r2SCAN+rVV10 predicts that N,N-dimethylaniline adsorbed on amorphous Al2O3 with 7.2 OH per nm² (1.11 nm² cell) (remark: not checked against measurements; one patch of a glass that a learned potential made; the slab has a lower form) has a non-dissociative adsorption energy (negative if bound) of -1.40 eV.
HSE gives an As dangling bond (backed by one Al, one Ga and one In) near the interface of Al2O3 on As-terminated In0.5Ga0.5As(001) (1.1 Å into the In0.5Ga0.5As from interface 1, the upper As-terminated (001) face of In0.5Ga0.5As against Al2O3, Fermi level at the VBM of In0.5Ga0.5As, against H2 molecules) (remark: one site in one model; not checked against measurements) an E_form(q = +1) with respect to the H-passivated site of -0.02 eV, an E_form(q = 0) with respect to the H-passivated site of 0.54 eV and an E_form(q = -1) with respect to the H-passivated site of 1.15 eV.
r²SCAN predicts that a free-standing 1.29 nm thick (100) film of NiAl (Pm-3m) (9 atomic layers, both faces Al-terminated, with 6.1 N atoms/nm² adsorbed in an ordered layer on the top face) (remark: this method missed its lab check on elements' work functions) has a (Φ_top + Φ_bottom)/2 of 3.91 eV.
GGA-PBEsol predicts that bulk self-diffusion of molybdenum (remark: the same calculation in r2SCAN missed its lab check) has a migration barrier of the Mo vacancy of 1.25 eV and a migration barrier of the Mo self-interstitial of 0.05 eV.
ωB97M-V/C-PCM//B3LYP-D4 predicts that the aqueous cleavage of the B-O bond of [B(OH)F2-OSiH3]⁻ (a cluster model of borosilicate glass) by HF with H3O⁺ (3 further explicit waters, etchant at 1 mol/L, its parts already together, dissociative path) (remark: this method missed its lab check; the change with temperature is unreliable) has a per-bond log10 TST rate (rate in s⁻¹) for 1 M preassociated etchant at T = 80 °C of 8.2.
RPBE ΔSCF on r2SCAN+rVV10 geometries gives an F atom (bonded to S, and to Rh of the surface; one of 2 alike) of intact adsorbed SF4 on uncovered (111) face of rhodium (1.01 nm⁻² coverage) (remark: its lab check passed, but had no case like this) a F 1s core-level binding energy (CLBE, Fermi-level reference, aligned to one measured peak) of 683.87 eV.
PBE0-D3(BJ)//ωB97X-D3(BJ) predicts that the gas-phase dissociative electron attachment e⁻ + SiMe(OMe)3 → SiMe(OMe)2 + OCH3⁻ (remark: not checked against measurements) has a thermochemical threshold Eth(0 K) of 3.56 eV.
r2SCAN+rVV10 predicts that Fe on Mo's site in free-standing monolayer 2H-MoSe2 (remark: such values missed their lab check) has a (-/0) CTL above the VBM of 1.13 eV, a (-/0) CTL below the CBM of 0.44 eV, a vacuum-aligned ε(0/-1) of -4.45 eV, a (2-/-) CTL above the VBM of 2.02 eV, a (2-/-) CTL below the CBM of -0.45 eV and a vacuum-aligned ε(-1/-2) of -3.56 eV.
HSE gives interstitial H in a stack of monoclinic HfO2(010) between Mo(110) electrodes with 5.6 more O per nm² (3.3 Å inside the electrode from interface 1, 9.4×10¹³ per cm²) (remark: one site in one model; not checked against measurements) an E^f at EF of the metal electrode, vs. H2 molecules of 0.33 eV.
PBEsol + Boltzmann transport with a constant mean free path gives PdSn3 (Cmce, #64) (crystal structure from r²SCAN, cell edges b, c, a in order of increasing length) (remark: the same calculation in r2SCAN missed its lab check) an apparent carrier density 1/(e·abs(⟨RH⟩)) at 295 K of 6.21 ×10²² cm⁻³ and a μH(295 K) per nm of mean free path of 0.559 cm²/(V s).
B2GP-PLYP-D3(BJ)//ωB97X-D3(BJ) predicts that the gas-phase ion-pair formation e⁻ + RhCp(C2H4) → RhCp⁻ + C2H4⁺ + e⁻ (remark: not checked against measurements) has a thermochemical threshold Eth(0 K) of 11.78 eV.
harmonic transition-state theory on r2SCAN+rVV10//rev-vdW-DF2 gives the reaction TaNI* + H* → TaN* + HI* on N-terminated ε-TaN(10-11) (remark: the same calculation in rev-vdW-DF2 missed its lab check on barriers; may include the slab's own magnetism; only an estimate, as no saddle converged) a log10 of the forward rate constant in s⁻¹ at 200 °C, per site at unit coverages of -16.2, a log10 of the forward rate constant in s⁻¹ at 300 °C, per site at unit coverages of -11.2, a log10 of the forward rate constant in s⁻¹ at 400 °C, per site at unit coverages of -7.8 and a log10 of the backward rate constant in site⁻¹ s⁻¹ at 300 °C and unit coverages of 11.2.
r²SCAN gives an Cu atom inserted into amorphous ZrO2 (in charge state +1, mean value across supercells) (remark: a learned potential made the glass) a Bader charge of Cu at the transition state of migration of 0.74 e, a N↑ − N↓ at the saddle point of migration of 0 μ_B, a first-neighbor distance of Cu at the saddle point for migration of 1.86 Å and an E_strain(TS) of the amorphous host, migration of 1.53 eV.
r2SCAN+rVV10 predicts that the etch step (*C)3SiH + H2O(g) + H2O(g) → (*C)3Si(OH) + H2(g) + H2O(g) (H2O replacing H, with a second H2O as the proton's relay) on hydrogen-terminated 4H-SiC(0001) with one Si-H bond per top-layer Si atom (0.98 nm² surface cell) (remark: this method missed its lab check on barriers; on the hexagonally stacked one of this polytype's two terraces) has a barrier height ΔE‡ above the adsorbed pre-reaction complex of 1.24 eV, a TS energy relative to isolated reactants of 0.77 eV and a reverse barrier from the adsorbed products of 2.03 eV.
ωB97M-V/SMD//B3LYP-D4 predicts that the intermediate in the aqueous cleavage of the B-O bond of [B(OH)2F-OSiH3]⁻ (a cluster model of borosilicate glass) by H3PO4 (3 further explicit waters, etchant at 1 mol/L, dissociative path; at this point: with the bond broken and nothing in its place) has a central B atomic charge (IAO) of 1.06 e and an IAO partial charge of the leaving oxygen atom of -0.89 e.
RPBE//rev-vdW-DF2 gives acac* + NH3* → Hacac* + NH2* on Ru(0001) (Hacac: acetylacetone (enol), acac: acetylacetonate) (remark: not checked against measurements) a ΔE_rxn (species adsorbed separately) of 0.47 eV.
r²SCAN predicts that an interstitial O2 molecule in amorphous In-Ga-Zn oxide (In:Ga:Zn = 1:4:1) (at a site next to a void, relaxing in charge state 0 to triplet O2 with one O not bonded to any metal and the other bonded to In at 2.62 Å, Fermi level at the CBM, relative to O2 gas) (remark: a learned potential made the glass; not checked against measurements, and a related check on crystals missed; without dispersion; one site in one model) has a defect formation energy, q = -1 of 0.18 eV and a defect formation energy, q = -2 of -0.47 eV.
PBE0-D3(BJ) predicts that the gas-phase reaction InMe2Cl + H2O → InMeCl(OH) + CH4 (remark: not checked against measurements; the barrier from the reactants' complex may be much higher) has a ΔH^‡ at 298 K for one step, referenced to isolated reactants of 52.1 kJ/mol and a S(TS) − ΣS(separated reactants) at 298 K and 1 bar, one step of -138 J/(mol K).
rev-vdW-DF2 predicts that the reaction CH3NC* → CH2NC* + H* on Ni-terminated δ-Ni2Si(100) (axes b < a < c) (remark: this method missed its lab check) has an intrinsic activation energy of the surface step, from the adsorbed reactant of 0.99 eV.
r²SCAN predicts that B at an interstitial site (B_i) in Pt (Fm-3m, #225) (most stable position, B coordination: 6 Pt) (remark: run without spin, though r2SCAN would give the crystal moments) has a B vibrational energy ħω (lowest of three modes, frozen host lattice) of 73 meV, an intermediate ħω of the three localized B modes in a rigid host lattice of 73 meV and a ħω_max of the three B modes (fixed host) of 73 meV.
GGA-PBEsol predicts that perovskite-structured PrScO3 (stress-free Pnma structure, pseudocubic axes a ≤ b ≤ c, single domain, 0 K, constant strain) (remark: not checked against measurements) has a c-axis large-signal dielectric constant κ for a ±1 MV/cm field swing of 25.4, an induced polarisation along the c axis at 1 MV/cm of 2.16 μC/cm2 and an energy stored per unit volume in a 1 MV/cm field parallel to c of 1.08 J/cm³.
r2SCAN+rVV10//rev-vdW-DF2 predicts that atomic Cl adsorbed on Ni/Si-terminated NiSi(111) precovered with 1.9 (Cp) per nm² (1.54 nm² cell) (remark: the same calculation in rev-vdW-DF2 missed its lab check on clean surfaces) has a ΔE_ads (negative for stable adsorption) of -4.12 eV.
r2SCAN+rVV10 gives a freestanding (110)-oriented ZrO2 thin film 8 cation layers thick, cut from the ferroelectric orthorhombic Pca2_1 phase (polar axis: c, biaxial strain: -1.5%, adsorbates: none) (remark: not checked against measurements) a surface energy per unit area (mean of both faces, relative to the equally strained crystal) of 1.97 J/m2, a relative energy (unstrained monoclinic P21/c bulk taken as zero) of 609.3 meV per cation, an E_rel of the parent bulk at equal strain (ref. unstrained bulk m-phase, P21/c) of 55.3 meV per cation and a size of the vacuum-level shift from one face to the other of 0.00 eV.
ωB97M-V without VV10//ωB97X-D3(BJ) gives gaseous InMe(NMe3) (name: methyl(trimethylamine)indium) a dipole moment μ of 3.44 D.
r2SCAN + transition-state theory predicts that an O vacancy holding two H in amorphous In-Ga-Zn oxide (In:Ga:Zn = 2:3:1) (mean over sites) (remark: a learned potential made the glass; not checked against measurements) has a log₁₀(k/s⁻¹), 2 M–H → M–H + hydroxyl via the lowest barrier, charge state 0, 100 °C of -4.2, a log₁₀(k/s⁻¹), 2 M–H → M–H + hydroxyl via the lowest barrier, charge state 0, 250 °C of 0.8 and a log₁₀(k/s⁻¹), 2 M–H → M–H + hydroxyl via the lowest barrier, charge state 0, 400 °C of 3.6.
r²SCAN gives an O atom (bonded to 3 In and 1 Zn; 3.42 Å from the defect) at an O vacancy (charge +2; the missing O was bonded to 4 In; nearest metals In at 2.1 Å, In at 2.3 Å, In at 2.3 Å, In at 2.6 Å and Zn at 3.0 Å) in amorphous indium zinc oxide with an atomic In:Zn ratio of 1:1 (remark: not checked against measurements; a learned potential made the glass; without the cell's charged background, about 0.2 eV higher per unit of positive charge; with the core hole its sign may differ) an initial-state ΔBE(O 1s) vs. the O mean in the defect-free film of -0.02 eV and an initial-state oxygen 1s core-electron binding energy minus that of the same atom without the defect of 0.05 eV.
ωB97M(2)//PBE0-D3(BJ) predicts that gaseous WHCl3 has a ΔE(BS singlet − triplet) of 32.5 kJ/mol.
r2SCAN+rVV10 gives PH3 adsorbed on amorphous SiO2 with 4.1 OH per nm² (coverage 0.69 per nm², intact) (remark: one small patch, and a learned potential made the glass; the surface is metastable, as it has a lower form) a Q_Bader(adsorbate), net of 0.07 e and a ΔE_vac on adsorption of -0.03 eV.
CCSD(T)//ωB97X-D3(BJ) predicts that the gas-phase dissociative ionization e⁻ + SiMe2(tBu) → SiMe(tBu) + CH3⁺ + 2 e⁻ (remark: not checked against measurements) has a thermochemical threshold Eth(0 K) of 12.51 eV.
PBE0-D3(BJ) predicts that the gas-phase reaction ScF3 + NH3 → ScF2(NH2) + HF (remark: not checked against measurements) has a reaction enthalpy ΔHr at T = 298 K of 112.6 kJ/mol and a ΔS_rxn at 298 K and 1 bar of 2 J/(mol K).
B3LYP-D4/C-PCM gives the sixth intermediate in the aqueous cleavage of the Si-N bond of Si(NH2)3-NH2 (a cluster model of silicon nitride) by water (helped by H2PO4⁻) (3 further explicit waters, etchant at 1 mol/L, associative path; at this point: adduct) a Si–N(leaving group) distance of 1.964 Å.
GGA-PBEsol predicts that GeO2 in its anatase form (space group I41/amd, zero stress, ideal anatase axes with a ≤ b) (remark: the same calculation in PBEsol on the r2SCAN+rVV10 structure missed its lab check) has an ε∞,aa of 4.03, an optical dielectric constant along the b axis of 4.03 and an electronic (ion-clamped) permittivity along c of 4.07.